Computed values

Crystal; Space group; Theory; Surface energy [J/m2]
cubic ordered CsHg0.5Cd0.5F3(110) surface; Fm-3m, No. 225; GGA-PBEsol; 0.35
monoclinic KTlGa2Te3(021) surface; C2/m, No. 12; r2SCAN+rVV10; 0.35